Calculated properties

Calculations on MgPd2Pt [Fm-3m] with r2SCAN yield a heat of formation of -0.4 eV atom⁻¹.